1. monoclinic ZrO2 (P21/c), vanadium (V, which isn't a vacancy) on Zr's site, charge -2, spin 3/2, about C1 symmetry, nucleus: Zr with 7 O at 2.03 to 2.28 Å, 3.14 Å from the atom with the most spin: r2SCAN on HSE06 geometries (remark: hardly checked against measurements for such a metal; the isotropic part lacks core polarization; in a test radical the isotropic part was over 25% off the all-electron value) Zr-91 spin-dipolar hyperfine constant A_dip (A∥ = A_iso + 2A_dip) -0.17 MHz
2. ordered Hf0.5Zr0.5O2 (Pc, no. 7), Sc_{Hf}–C_{O} pair, polar orthorhombic phase, Hf and Zr in alternate (001) planes, charge +2, spin 1/2, on the O site with 1 Hf and 2 Zr at a mean 2.11 Å, about C1 symmetry, nucleus: Zr with 7 O at 2.09 to 2.26 Å, 3.21 Å from the atom with the most spin: HSE (remark: the isotropic part lacks core polarization) Zr-91 spin-dipolar hyperfine constant A_dip (A∥ = A_iso + 2A_dip) -2.05 MHz